Simulation summary

compound & symmetry & theory & result \\
\hline
V₄O₇F₅ & P1 & r²SCAN+U & calculated E_gap 1.21 eV \\
AgLi₂KBr₄ & I-42m & r²SCAN+rVV10 & enthalpy of formation -1.38 eV per atom \\
ScZnBa₂Se₅ & Cmc2₁ & r²SCAN+rVV10 & enthalpy of formation -1.75 eV per atom \\
La12Co5Pt & C2/m & r²SCAN+rVV10 & La 5d partial density of states at the Fermi level per eV per La atom 0.96; La 4f partial density of states at the Fermi level per eV per La atom 0.085; Co 3d partial density of states at the Fermi level per eV per Co atom 0.26; Pt 5d partial density of states at the Fermi level per eV per Pt atom 0.054 \\